DFT results

compound, system, theory, work function Φ [eV]
HfAgZn, "(100) film, about 8 Å thick (on the ordered crystal's own axes), with Pd for the outermost Ag", vdW-DF2, 4.4